[r2SCAN] Y2PTe in R-3m: in-plane ρ0 × λ (⊥ c) = 16.49 10⁻¹⁶ Ω m², c-axis resistivity–mean free path product = 44.59 10⁻¹⁶ Ω m²
[r2SCAN] HfMgPdZr in No. 99: in-plane ρ0 × λ (⊥ c) = 12.85 10⁻¹⁶ Ω m², c-axis resistivity–mean free path product = 18.56 10⁻¹⁶ Ω m²
[PBEsol] BaP2Pd2Y in No. 164: in-plane ρ0 × λ (⊥ c) = 17.22 10⁻¹⁶ Ω m², c-axis resistivity–mean free path product = 852.1 10⁻¹⁶ Ω m², Poisson's ratio νH in the Hill approximation = 0.312, polycrystalline longitudinal sound velocity = 4.774 km s⁻¹, speed of sound (shear waves, polycrystal) = 2.494 km s⁻¹, Debye temperature ΘD from the average sound velocity = 302.1 K
[PBEsol] Cd3Mg in No. 139, constrained to the MgAg3 lattice: in-plane ρ0 × λ (⊥ c) = 8.408 10⁻¹⁶ Ω m², c-axis resistivity–mean free path product = 8.595 10⁻¹⁶ Ω m²
[PBEsol] CuLaSr2 in No. 99: in-plane ρ0 × λ (⊥ c) = 18.59 10⁻¹⁶ Ω m², c-axis resistivity–mean free path product = 22.71 10⁻¹⁶ Ω m², Poisson's ratio νH in the Hill approximation = 0.262, polycrystalline longitudinal sound velocity = 2.950 km s⁻¹, speed of sound (shear waves, polycrystal) = 1.675 km s⁻¹, Debye temperature ΘD from the average sound velocity = 169.6 K
[LDA] AlInTe2 in No. 166: in-plane ρ0 × λ (⊥ c) = 34.95 10⁻¹⁶ Ω m², c-axis resistivity–mean free path product = 23.67 10⁻¹⁶ Ω m²
[r2SCAN] AuBaGeSr in No. 160: in-plane ρ0 × λ (⊥ c) = 23.36 10⁻¹⁶ Ω m², c-axis resistivity–mean free path product = 114.4 10⁻¹⁶ Ω m²
[BEEF-vdW] HfSn2 in No. 139, constrained to the NbSn2 lattice: in-plane ρ0 × λ (⊥ c) = 8.995 10⁻¹⁶ Ω m², c-axis resistivity–mean free path product = 9.108 10⁻¹⁶ Ω m²